First-principles data

Within PW91, a 2D slab of SnPbSSe (biaxial strain ε_∥ = -1.5%) (remark: doubtful) is found to have a valence band maximum below the vacuum level of 4.50 eV.
A 2D slab of Sn2AsPCl2 was studied in r2SCAN+SOC (remark: doubtful), where its valence band maximum below the vacuum level equals 5.99 eV.